r2SCAN meta-GGA run on a-InGaZnO4 obtained at a quenching rate of 3 K ps⁻¹, O atom (bonded to 2 In, 1 Ga and 1 Zn; 3.35 Å from the defect) at an O vacancy (charge 0; the missing O was bonded to 1 In, 1 Ga and 1 Zn; nearest metals Ga at 1.5 Å, Zn at 1.8 Å, In at 1.8 Å, In at 3.4 Å and Zn at 3.4 Å) (remark: not checked against measurements; a learned potential made the glass; with the core hole its sign may differ) finished: initial-state O 1s binding-energy shift (relative to its element's mean in the defect-free film) = 0.19 eV, initial-state O 1s binding-energy shift (relative to the same atom without the defect) = -0.29 eV